Computed values

| formula | space group | method | net magnetic moment [μB per atom] |
|---|---|---|---|
| IrLi | R3m, no. 160 | r²SCAN | 0.00 |
| KRa2LaO4 | Cmmm | r²SCAN | 0.00 |
| Ti2NbAs | P42/mmc | r²SCAN | 0.00 |
| indium vanadate (InVO4) | I41/a, no. 88 | r²SCAN | 0.00 |
| beta′-Cu4Ti | - | r²SCAN | 0.00 |
| B2CsO6Ta | Cm, no. 8 | r²SCAN | 0.00 |
| CsRh2Sb2 | I4/mmm, no. 139 | r²SCAN+rVV10 | 0.00 |
| Cs2NiP2 | Cmcm, no. 63 | r²SCAN | 0.00 |
| CI2La2 | P-3m1, no. 164 | r²SCAN+D4 | 0.00 |
| LiNbO6Te | P3, no. 143 | vdW-DF-cx | 0.00 |
| BiO6Ra2Y | Fm-3m, no. 225 | r²SCAN | 0.00 |
| Ca2Fe2N3 | C2/m | r²SCAN | 0.00 |
| HHf2Nb3Zr2 | I-4m2, no. 119 | r²SCAN | 0.00 |
| AgInSe3Zn | Cm, no. 8 | r²SCAN+rVV10 | 0.00 |
| CdMoZr2 | P4/mmm, no. 123 | r²SCAN+rVV10 | 0.00 |
| Cs2Te5 | Cmcm, no. 63 | r²SCAN+rVV10 | 0.00 |